Computed values

formula  symmetry  functional  remark  formation energy [eV atom⁻¹]
Ca1 Co1 P2 Pd1  I4̄m2  DFT (r2SCAN)  doubtful: it includes the strain energy of another functional's geometry  -0.83
Co3 Cu1 Te4  P2/m  DFT-PBE  -  -0.05
Ba1 O6 Sn1 Sr1 Zr1  I4̄  DFT-PBEsol  doubtful: it includes the strain energy of another functional's geometry  -2.85
Co1 Ge1 Pt5 Si5  Pm  PET-OMat-S (machine-learned potential)  -  -0.53
Al2 As2 Ga1 P1  I4̄m2  DFT-PBE  -  -0.48
O9 Pb2 Sn1 Ti3  P3̄m1  DFT (r2SCAN)  -  -2.46
lutetium pyrosilicate (Lu₂Si₂O₇)  P2₁/m  MACE-MPA-0+D3(BJ) (machine-learned potential)  -  -3.49
C1 Ge1 Pb2  R3m  WC  -  1.03
Na4 O12 Ti3 V2  P3̄  PBE+U  -  -2.81
Co4 Fe3 Pt5  Pmmm  DFT-PBE  -  -0.15
Bi3 La1 O8  Cm  DFT-PBEsol  -  -1.54
ordered Cd₀.₂₅Mg₀.₇₅O  P3m1  MACE-MPA-0 (machine-learned potential)  -  -2.33